Computed values

compound  symmetry  case  expt.  theory  remark  result
hexagonal Au1 P2 Zr6  P-62m  -  -  rMS-RPBEl  -  near-Fermi-level density of states (DOS, window half-width ≈ 0.2 eV) 0.712 states/eV per atom
orthorhombic Au2 Ba1 Se4 Si1  I222  -  -  PBEsol  -  V/N 26.3 Å^3/atom
Si3O4  Pbam  -  -  HSE06  doubtful  calculated E_gap 0.21 eV
orthorhombic calcium zirconium oxide (CaZrO3)  Cmcm  -  CaZrO3 (Pnma): bulk modulus 154 GPa  PBEsol  -  bulk modulus K 145 GPa
tetragonal Ba3 Lu2 S6  I4/mmm  -  -  PBEsol  -  formation energy from the elements -2.09 eV per atom
monoclinic I4 Pb1 Tl2  C2/m  -  -  r²SCAN  -  formation energy from the elements -0.89 eV per atom
trigonal Cu3 O1  P-31m  -  -  vdW-DF-C09  -  near-Fermi-level density of states (DOS, window half-width ≈ 0.2 eV) 0.231 states/eV per atom
orthorhombic Ga1 In1 O3  Cmc2_1  ε_[100] = +1.5%, uniaxial  -  r2SCAN+D3(BJ)  -  energy relative to the unstrained structure 1.637 meV per atom; uniaxial stress (tension positive) 2.806 GPa
Ta2Si3C4Ge  I-4m2  -3% biaxial strain in the (110) plane  -  PET-OMat-S (machine-learned potential)  -  lowest optical-branch frequency at the BZ center (negative for an imaginary mode) 51.79 cm-1
hexagonal N2 Te1 Zr2  P6_3/mmc  -  -  SevenNet-0 (machine-learned potential)  -  VRH shear modulus G 37.58 GPa; modulus of elasticity (Hill average) 102.5 GPa; c11 175.3 GPa; c12 121.3 GPa; c13 88.85 GPa; c33 183.6 GPa
ZnCd2C3N6  C2/m  +2% biaxial strain in the (010) plane  -  PBEsol  -  V/N 12.4 Å^3/atom
tetragonal Ge1 Si1 Ta1  I4mm  -  -  PBEsol  -  near-Fermi-level density of states (DOS, window half-width ≈ 0.2 eV) 0.275 states/eV per atom; mean Fermi speed 7.745 10⁵ m/s; Drude ħω_p (rms average over x, y and z) 5.655 eV; in-plane Drude plasma frequency 6.033 eV; ωp ∥ c 4.812 eV; ρ × λ (directional average) 13.18 10⁻¹⁶ Ω m²
tetragonal As1 Bi2 P1 Rb4 Sr4  I4mm  -  -  HSE06  -  formation energy from the elements -0.79 eV per atom
monoclinic As2 Bi6 La3 Sb1  C2/m  -  -  r²SCAN  -  near-Fermi-level density of states (DOS, window half-width ≈ 0.4 eV) 0.545 states/eV per atom
orthorhombic ordered Sn0.5Ge0.5O2  Cmmm  -  -  PBEsol  -  bulk modulus K 210 GPa
rhombohedral Al1 Bi1 Cd2 O6  R3  -  -  HSE06  -  V/N 11.6 Å^3/atom